IrAl (CsCl prototype), Σ3 (111)[1-10] symmetric tilt grain boundary, Cl on Al site (most stable solute configuration, Γ = 1/0.62 atoms/nm²) was studied in DFT-r2SCAN, where its minimum Cl-Ir distance from the solute equals 2.36 angstrom, its minimum Cl-Al distance from the solute equals 2.82 angstrom, its Bader charge of the Cl solute equals -0.45 e and its Cl solute Voronoi volume equals 18.2 Å^3.
Within DFT-r2SCAN, Cl at the Σ9 (114)[1-10] symmetric tilt grain boundary in fcc Ir (most stable site, one solute atom per 1.25 nm²) is found to have a minimum Cl-Ir distance from the solute of 2.38 angstrom, a Bader charge of the Cl solute of -0.33 e and a Cl solute Voronoi volume of 17.1 Å^3.